{"compound": "Mn substitutional at the Se site of freestanding single-layer 2H-WSe2", "method": "HSE06", "remark": "a hybrid suits the metal reservoir poorly; not checked against measurements", "formation energy when neutral (from α-Mn and solid Se) [eV]": 2.69}
{"compound": "freestanding 2H-MoS2 (monolayer, 2% biaxial tensile strain) with one S interstitial inside the sheet", "method": "HSE06", "remark": "the same atoms are lower as another defect; not checked against measurements", "neutral-defect formation energy with μ_S from α-S [eV]": 5.54, "formation energy of the neutral defect under Mo-rich conditions [eV]": 6.98, "formation energy of the neutral defect under S-rich conditions [eV]": 5.54}
{"compound": "Br on Te's site in free-standing monolayer 2H-MoTe2", "method": "r²SCAN+rVV10", "remark": "not checked against measurements", "E_f^0 referenced to solid bromine and solid tellurium [eV]": 0.64}
{"compound": "substitutional N on one S site with an adjacent S vacancy on the opposite side of free-standing monolayer 2H-WS2", "method": "rev-vdW-DF2", "remark": "a lower bound, as the guest's own compounds aren't counted; not checked against measurements", "E_f (q = 0, W-rich, μ_N from N2 gas) [eV]": 1.73, "E_f (q = 0, S-rich, μ_N from N2 gas) [eV]": 4.22}
{"compound": "Si-for-N substitution in a suspended h-BN monolayer", "method": "rev-vdW-DF2", "remark": "depends on the cell's size; a lower bound, as the guest's own compounds aren't counted; not checked against measurements", "neutral dopant formation energy in B-rich conditions with diamond-structure Si as the dopant reference [eV]": 4.96, "neutral dopant formation energy in N-rich conditions with diamond-structure Si as the dopant reference [eV]": 7.51}
{"compound": "F on S's site in free-standing monolayer 1T-HfS2", "method": "rev-vdW-DF2", "remark": "depends on the cell's size; a lower bound, as the guest's own compounds aren't counted; not checked against measurements", "E_f (q = 0, Hf-rich, μ_F from F2 gas) [eV]": -4.46, "E_f (q = 0, S-rich, μ_F from F2 gas) [eV]": -2.10}
{"compound": "free-standing monolayer 2H-MoSe2 with V replacing Mo beside a missing Se atom", "method": "r²SCAN+rVV10", "remark": "not checked against measurements", "formation energy when neutral (from bcc V, bcc Mo and solid Se) [eV]": 2.79}
{"compound": "W substitutional at the Hf site of freestanding single-layer 1T-HfSe2", "method": "HSE06", "remark": "a lower bound, as the guest's own compounds aren't counted; not checked against measurements", "formation energy of the neutral defect, Hf-rich, relative to body-centred cubic W [eV]": 4.37, "formation energy of the neutral defect, Se-rich, relative to body-centred cubic W [eV]": -0.28}